Computed values

## cubic BN, O substituting for N next to C substituting for N, charge +1, spin 1/2, about C1 symmetry, nucleus: N with 4 B at 1.54 to 1.59 Å, 2.6 Å from the atom with the most spin
HSE06 results
¹⁴N HFC principal value A_ii (lowest in magnitude): 1.52 MHz
nitrogen-14 hyperfine interaction tensor eigenvalue with the middle absolute value: 1.54 MHz
¹⁴N HFC tensor principal value of greatest magnitude: 12.1 MHz
core-polarization contribution to the ¹⁴N isotropic hyperfine coupling constant: -3.25 MHz

## wurtzite AlN, Ti substituting for Al next to Be substituting for Al, charge +1, spin 1/2, about Cs symmetry, nucleus: N with 3 Al at 1.89 Å, with the most spin
HSE06 results
¹⁴N HFC principal value A_ii (lowest in magnitude): -13.4 MHz
nitrogen-14 hyperfine interaction tensor eigenvalue with the middle absolute value: -13.5 MHz
¹⁴N HFC tensor principal value of greatest magnitude: 92.7 MHz
core-polarization contribution to the ¹⁴N isotropic hyperfine coupling constant: -35.1 MHz